First-principles data

Formula & Symmetry & System & Method & Remark & Result \\
\hline
amorphous indium gallium zinc oxide with an atomic ratio of In:Ga:Zn = 1:1:2 & - & Zn atom (bonded to 4 O; 2.30 Å from the defect) at interstitial H (charge +1; as a hydroxyl; nearest metals Zn at 2.3 Å, Zn at 2.5 Å, Ga at 2.5 Å, In at 2.9 Å and Ga at 3.0 Å) & LAK on r2SCAN geometries & such values missed their lab check; a learned potential made the glass; the sign means little, as η is near 1 & quadrupole coupling C_Q of ⁶⁷Zn 12.7 MHz \\
cubic Nb & Im3̄m & substitutional Ta (TaNb) & RPBE + defect scattering theory & spin-orbit coupling would change it & residual resistivity in the dilute limit 0.162 μΩ cm per at.% \\
cubic CoSi₂ & Fm3̄m & fluorite-type structure, under a constant hydrostatic tension of 2 GPa, in tension along [100], other stresses relaxed, stress and strain counted from the hydrostatic state & r²SCAN & run without spin, though a magnetic state lies lower at the highest stress; past the first instability in r2SCAN & transverse strain (perpendicular to the load and to [010], at 30% tensile strain) -7.6 %; transverse strain (perpendicular to the load and to [010], at 32.5% tensile strain) -7.9 %; transverse strain (perpendicular to the load and to [010], at 35% tensile strain) -8.2 %; transverse strain (perpendicular to the load and to [010], at 37.5% tensile strain) -8.4 %; transverse strain (perpendicular to the load and to [010], at 40% tensile strain) -8.6 %; transverse strain (perpendicular to the load and to [010], at 42.5% tensile strain) -8.9 % \\
neutral B atom interacting with a neutral V atom in vacuum & - & lowest electronic state found, head-on collision, by centre-of-mass energy & scalar-relativistic r2SCAN & not checked against measurements & distance of closest approach (at 300 eV) 0.4964 Å; distance of closest approach (at 1000 eV) 0.3082 Å; distance of closest approach (at 3000 eV) 0.1852 Å \\
w-GaN:Gd with Gd at 8.33% of cation sites & - & (0001) film at +3% biaxial strain, one quasi-random Ga44Gd4N48 cell, single domain & r2SCAN+rVV10 & not checked against measurements & elastic constant C11 276 GPa; elastic constant C12 97 GPa; elastic constant C13 93 GPa; elastic constant C33 293 GPa; elastic constant C44 92 GPa \\
gaseous InMe2(NC4H8)⁻ & - & doublet, anion of: dimethyl(pyrrolidino)indium & ωB97X-D3(BJ) & - & In-C distance (center to ligand) 2.217 Å; In-N distance 2.138 Å; C-In-C angle 113 degrees; C-In-N angle 104 degrees \\
interstitial H in amorphous In-Ga-Zn-O with an In:Ga:Zn atomic ratio of 2:1:1 & - & 171-atom sample no. 5 & HSE06 (relaxed in HSE06) & a learned potential made the glass; the activation energy is too high, to judge by measurements & long-range migration barrier from the deepest site (charge +1) 1.66 eV \\
gaseous Co(OAc) & - & name: (acetato)cobalt & ωB97M-V//ωB97X-D3(BJ) & not checked against measurements & vertical ionization energy 7.56 eV; adiabatic ionization energy 7.30 eV; vertical electron affinity 0.83 eV; adiabatic electron affinity (the anion is rearranged) 1.08 eV \\
amorphous Ga-Zn oxide (Ga:Zn = 2:1) & - & O atom (bonded to 2 Ga and 1 Zn; 2.93 Å from the defect) at an O vacancy holding two H (charge +2; as one H on metal and a hydroxyl; the missing O was bonded to 3 Ga; nearest metals Ga at 1.6 Å, Ga at 2.0 Å, Ga at 2.3 Å, Zn at 3.1 Å and Ga at 3.2 Å) & HSE06 on r2SCAN geometries & such values missed their lab check; a learned potential made the glass & quadrupole coupling C_Q of ¹⁷O 6.04 MHz \\
wurtzite GaN & P6₃mc & Ga antisite on the N site (GaN), net spin 0 μB at charge +4 and 1 μB at charge +3 & r²SCAN & one charge is never the lowest (negative U); from an extrapolated curve; such barriers missed their lab check, and real ones can be far lower & classical capture barrier from the configuration-coordinate curves (electron capture at charge +4) 0.77 eV \\
amorphous ZrO2 & - & one Kr atom, at one cell's bottleneck, in a ring of 5 Zr and 5 O atoms, centred 1.12 Å from the nearest atom of the undisturbed glass, closest contact Kr to O 2.48 Å & transition-state theory on r2SCAN+rVV10 & not checked against measurements; a learned potential made the glass; bonds of the glass change; one of the path's saddles is unconfirmed, so the barrier may be too low; a lower path may be missing; uncertain by an order of magnitude or more; a real film may be far more permeable & log10 of the permeability in mol/(m s Pa) (that cell's, dilute gas, 25 °C) -115.0; log10 of the permeability in mol/(m s Pa) (that cell's, dilute gas, 200 °C) -77.9; log10 of the permeability in mol/(m s Pa) (that cell's, dilute gas, 400 °C) -59.1 \\
Ce-doped polar orthorhombic ZrO₂ (Pca2₁) with Ce on 6.25% of cation sites & - & (001) film at -1% biaxial strain, one quasi-random Zr30Ce2O64 cell, uniform polarization reversal with oxygen crossing the cation planes, through Pbcm & r2SCAN+rVV10 & this method missed its lab check; real films switch at far lower fields & intrinsic coercive field from the path's steepest slope (forward) 14.0 MV/cm; intrinsic coercive field from the path's steepest slope (backward) 13.9 MV/cm \\
fluorite CeO₂ & - & Ce-site W (WCe) & r²SCAN & - & distance from the W atom to its nearest neighbour, O (charge +2) 1.82 Å; displacement of the W atom from the lattice site (charge +2) 0.05 Å; distance from the W atom to its nearest neighbour, O (charge +1) 1.82 Å; displacement of the W atom from the lattice site (charge +1) 0.04 Å \\
the CsCl-type RhAl(110) / 8 C atoms per nm² / CsCl-type RhAl(110) junction & - & listed from the bottom up, close-packed rows parallel & RPBE & the same calculation in r2SCAN missed its lab check; an idealized interface & work of separation (at the weakest cut) 1.98 J/m² \\
V_O + 2 H near the a-HfO₂/a-InGaZn₄O₇ interface & - & 0.2 Å into the amorphous HfO2 from interface 1 & r²SCAN & one site in one model; the defect moves or rebonds away from this site; a lower structure may be missing; the passivant doesn't stay bonded at the defect; not checked against measurements & binding energy (positive if bound) relative to 2 free H atoms (Fermi level at the VBM of amorphous InGaZn4O7) 8.63 eV; binding energy (positive if bound) relative to 2 free H atoms (Fermi level at mid-gap of amorphous InGaZn4O7) 7.31 eV; binding energy (positive if bound) relative to 2 free H atoms (Fermi level at the CBM of amorphous InGaZn4O7) 5.99 eV \\
pristine TiN(100) & - & C atom (in C3H8N; bonded to 3 H and N) of the adsorbed product of the step Hf(NEtMe)4 → Hf(NEtMe)3* + NEtMe*, coverage 0.86 per nm² & RPBE ΔSCF on r2SCAN+rVV10 geometries & its lab check passed, but had no case like this; the product may have lower forms; the hole is probably overscreened in this small cell & core-level C 1s binding energy (from the Fermi level, calibrated to one measured line) 286.17 eV \\
hydroxylated monoclinic HfO2(001), with 7.6 bridging OH per nm² & - & C atom (in C3H9Si; bonded to 3 H and Si; one of 3 alike) of the adsorbed product of the step O-H* + SiMe3(NMe2) → O-SiMe3* + HNMe2, coverage 0.95 per nm² & r2SCAN ΔSCF on r2SCAN+rVV10 geometries & its lab check passed, but had no case like this; the product may have lower forms & core-level C 1s binding energy (from the vacuum level of the adsorbate-free surface, calibrated to one measured line) 288.98 eV \\
amorphous In-Zn oxide (In:Zn = 1:1) & - & Zn atom (bonded to 4 O; 3.86 Å from the defect) at an O vacancy (charge 0; the missing O was bonded to 2 In and 1 Zn; nearest metals Zn at 1.7 Å, In at 1.7 Å, In at 2.1 Å, In at 3.2 Å and In at 3.4 Å) & r²SCAN & not checked against measurements; a learned potential made the glass; with the core hole its sign may differ & initial-state Zn 1s binding-energy shift (relative to its element's mean in the defect-free film) -0.04 eV; initial-state Zn 1s binding-energy shift (relative to the same atom without the defect) 0.07 eV \\
dissociation of adsorbed CF₂ into adsorbed CF and F on Co(0001) & - & - & RPBE//rev-vdW-DF2 & - & activation barrier from the adsorbed reactant 0.28 eV \\
the gas-phase dissociative electron attachment e⁻ + Se(OEt)2 → Se(OEt) + OEt⁻ & - & - & B2GP-PLYP-D3(BJ)//ωB97X-D3(BJ) & not checked against measurements & thermochemical threshold energy at 0 K 0.79 eV \\
3C-SiC & F-43m & vacancy of Si, 3C polytype, charge +1, spin 1/2, about C2v symmetry, nucleus: Si with 4 C at 1.87 to 1.90 Å, 3.72 Å from the atom with the most spin, mean of 2 alike & r2SCAN on HSE06 geometries & a lower, rearranged state exists; the state is in doubt; may be spin-contaminated & net spin on the atom (in its Voronoi cell) -0.001 electrons \\
CH₂CH₂OH coadsorbed with EtCp on Ru(0001) (EtCp preadsorbed at 1.9 nm⁻²) & - & 1.59 nm² cell & rev-vdW-DF2 & - & shortest bond from adsorbate C to surface Ru 2.17 Å; shortest bond from adsorbate H to surface Ru 1.99 Å; shortest bond from adsorbate O to surface Ru 2.27 Å; longest C-H bond length within the adsorbate 1.15 Å; C-C bond length within the adsorbate 1.52 Å; C-O bond length within the adsorbate 1.46 Å \\
rhombohedrally stacked 8-layer MoS₂ with the layer sequence AbA BcB CaC AbA BcB CaC AbA BcB & - & sites lettered from the bottom, anions in capitals & rev-vdW-DF2 with spin-orbit coupling & not checked against measurements & share of the valence band maximum on layer 6 from the bottom 28 %; share of the valence band maximum on layer 7 from the bottom 46 %; share of the valence band maximum on layer 8 from the bottom 18 %; conduction band minimum relative to the vacuum above (at 0.56 of the way from Γ to K) -4.945 eV; share of the conduction band minimum on layer 1 from the bottom 30 %; share of the conduction band minimum on layer 2 from the bottom 39 % \\
SrTiO₃-based perovskite alloy with 1 Y on the Ti sublattice and 1 F on the O sublattice per 8 formula units & - & lowest arrangement found, stress-free, space group P1, pseudocubic axes a ≤ b ≤ c & r2SCAN+rVV10 & this method missed its lab check; the cell is polar, so this may be a frozen ferroelectric's response; omits the quantum motion that keeps real SrTiO3 non-polar & soft-mode frequency along a 77 cm-1; soft-mode frequency along b 220 cm-1; soft-mode frequency along c 140 cm-1; soft-mode share of the ionic permittivity along a 0.13; soft-mode share of the ionic permittivity along b 0.11; soft-mode share of the ionic permittivity along c 0.18 \\